Simulation summary

Ca2Ni12P7 in P-6
functional: optB88-vdW
DOS near EF (about ±0.4 eV): 0.550 states/eV per atom

Au3CuGa2 in Pmmn
functional: GAM
DOS near EF (about ±0.4 eV): 0.318 states/eV per atom

SrCa3Pt in Pm-3m
functional: HSE12
DOS near EF (about ±0.4 eV): 0.524 states/eV per atom

ordered Ta0.5Nb0.5C in P-3m1, chlorine substitutional on carbon (next to 4 Nb and 1 Ta), 1/16 substitution
functional: optB88-vdW
DOS near EF (about ±0.4 eV): 0.387 states/eV per atom

Ti6GaSi in P-6m2
functional: AM05
DOS near EF (about ±0.4 eV): 1.017 states/eV per atom

Ba4Rh2Ag in I-42d, platinum substitutional on silver, 1/4 substitution
functional: DFT-PBEsol
DOS near EF (about ±0.4 eV): 0.454 states/eV per atom

ZrSnPt3Se10 in P3m1
functional: rMS-RPBEl
DOS near EF (about ±0.4 eV): 0.146 states/eV per atom

NbWS4 in Cm, Ta substituting for Nb (site 1 of 2), 1 in 6
functional: r2SCAN+D3(BJ)
DOS near EF (about ±0.4 eV): 0.348 states/eV per atom

Mg2Ir5AlB2 in P4/mbm, neutral interstitial carbon atom, 40-site supercell
functional: DFT-PBEsol
DOS near EF (about ±0.4 eV): 0.229 states/eV per atom

MoSi2-type Ti2Pd in I4/mmm
functional: hybrid DFT (HSE06)
DOS near EF (about ±0.4 eV): 0.508 states/eV per atom

Ti5Ru8Al3 in P2/m
functional: DFT-PBEsol
DOS near EF (about ±0.4 eV): 0.461 states/eV per atom

CaAuAl in Pnma, neutral Au interstitial, 24-atom cell
functional: DFT-PBEsol
DOS near EF (about ±0.4 eV): 0.457 states/eV per atom

L12 MnPt3
functional: hybrid DFT (HSE06)
DOS near EF (about ±0.4 eV): 0.519 states/eV per atom
spin polarization near EF: 14.44 %
maximum local spin moment: 4.357 μB
expt.: ordered moment 3.6 μB (for Mn)

Sr2CaCu2 in P4/mbm, cadmium substitutional on calcium, 1/6 substitution
functional: N12
DOS near EF (about ±0.4 eV): 0.644 states/eV per atom

Sc2ZrNi4Si4 in Immm, germanium substitutional on silicon (9-fold site), 12.5% Ge doping
functional: DFT-PBEsol
DOS near EF (about ±0.4 eV): 0.508 states/eV per atom

Sc4AgAuHgAl in C2/m
functional: DFT (r2SCAN)
DOS near EF (about ±0.4 eV): 0.719 states/eV per atom
mixing energy relative to Sc4Ag2HgAl and Sc4Au2HgAl in the R-3m structure: -3.346 meV atom⁻¹

MoCuAl4 in I4/mmm, indium substitutional on aluminum, 1/16 substitution
functional: DFT (LDA)
DOS near EF (about ±0.4 eV): 0.186 states/eV per atom

Hf2SnS5Te in P3m1
functional: mBEEF
DOS near EF (about ±0.4 eV): 0.136 states/eV per atom

Mg2NiGa8 in Cmmm, Cd substituting for Ga (site 2 of 3), 1 in 24
functional: hybrid DFT (HSE06)
DOS near EF (about ±0.4 eV): 0.302 states/eV per atom

CoAu2Cu3Sn6 in P3m1
functional: HSE12
DOS near EF (about ±0.4 eV): 0.322 states/eV per atom

Mg3Zn8Sn in P3m1, neutral zinc vacancy (site 2 of 4), 36-site supercell
functional: DFT-PBEsol
DOS near EF (about ±0.4 eV): 0.307 states/eV per atom

La8As5P in I-4, neutral As vacancy (site 2 of 2), 28-atom cell
functional: DFT-PBEsol
DOS near EF (about ±0.4 eV): 0.890 states/eV per atom

ZrIr2Cu in P4/mmm, neutral Cu vacancy, 32-atom cell
functional: DFT (r2SCAN)
DOS near EF (about ±0.4 eV): 0.736 states/eV per atom

TaMo2B2 in P4/mbm
functional: DFT (r2SCAN)
DOS near EF (about ±0.4 eV): 0.429 states/eV per atom

SrLaTi2O6 in Pmn21
functional: vdW-DF
DOS near EF (about ±0.4 eV): 0.303 states/eV per atom

K3Sb2 in C2/c, calcium substitutional on potassium (14-fold site), 1/18 substitution
functional: DFT (r2SCAN)
remark: doubtful: the average over energy may be far from the value at the Fermi level itself, and can even change the other way
DOS near EF (about ±0.4 eV): 0.610 states/eV per atom

Hf3ZrC2N2 in R3m, neutral C vacancy (next to 6 Hf), 32-atom cell
functional: DFT-PBEsol
DOS near EF (about ±0.4 eV): 0.247 states/eV per atom

LaTa2N4 in Cmcm, neutral tantalum vacancy, 42-site supercell
functional: DFT-PBEsol
DOS near EF (about ±0.4 eV): 0.057 states/eV per atom

rock-salt zirconium(III) nitride in Fm-3m, ruthenium substitutional on zirconium, 6.25% Ru doping
functional: DFT-PBEsol
DOS near EF (about ±0.4 eV): 0.376 states/eV per atom

BaZn5 in Cmcm, gallium substitutional on zinc (site 2 of 3), 1/20 substitution
functional: r2SCAN+D4
DOS near EF (about ±0.4 eV): 0.334 states/eV per atom

TaRhZn2 in P4mm
functional: r2SCAN+D3(BJ)
DOS near EF (about ±0.4 eV): 0.413 states/eV per atom

Sc2Pt5Ge in Pbam, Au substituting for Pt (site 2 of 3), 10% Au
functional: hybrid DFT (HSE06)
DOS near EF (about ±0.4 eV): 0.316 states/eV per atom